First-principles data

Formula	Symmetry	Case	Theory	Surface energy [J/m²]
GaZn<sub>2</sub>PN<sub>4</sub>	#82	(100) surface plane, thickness t = 11.1 Å	PBEsol	2.80
Ni<sub>3</sub>Ti<sub>2</sub>Si<sub>4</sub>	#164	(11-20) surface plane, thickness t = 7.6 Å	r2SCAN	1.85